Computed values

Formula, Space group, System, Method, Remark, Result
Ta₂NbRu₂Cu, "P4mm, no. 99", "(110) surface plane, 8.5 Å film", BEEF-vdW, doubtful: it includes the strain energy of another functional's geometry, γ_surf 2.18 J m-2
Ca₄Sn₃GeN₈, "R-3m, no. 166", "neutral helium interstitial defect (Heᵢ), 32-atom cell, from the pure elements", TPSS, doubtful: it includes the strain energy of another functional's geometry, formation energy E_f 2.16 eV
perovskite calcium hafnium sulfide, -, -, PBEsol, -, formation energy per atom -1.83 eV per atom
TiVZn4, P4/mmm, -, MACE-MPA-0 (machine-learned potential), -, elastic modulus C44 95.64 GPa; Voigt-Reuss-Hill Poisson ratio ν_VRH 0.310; polycrystalline longitudinal sound velocity 4.832 km/s; transverse elastic wave velocity in the polycrystal 2.537 km/s; Debye temperature derived from elastic moduli 347.5 K